Simulation summary

- interstitial H at the Σ9 (221)[1-10] symmetric tilt grain boundary in fluorite CoSi2, GB solute coverage = 0.79 atoms nm⁻²: r²SCAN + Landauer transport (remark: this method missed its lab check on pure metals' clean boundaries; may not be converged) specific resistance added to the clean boundary's 0.020 fΩ m², specific resistance 2.00 fΩ m², mean electron reflection probability 61.9 %, Landauer conductance per area 0.3094 ×10¹⁵ S/m²
- S occupying Al sites at a symmetric tilt boundary in CsCl-type RuAl (Σ = 5, boundary plane (310), tilt axis [001]), GB solute coverage = 3.55 atoms nm⁻²: LAK + Landauer transport (remark: the same calculation in r2SCAN missed its lab check on pure metals' clean boundaries; may not be converged) specific resistance added to the clean boundary's 0.17 fΩ m², specific resistance 2.74 fΩ m², mean electron reflection probability 78.1 %, Landauer conductance per area 0.2854 ×10¹⁵ S/m²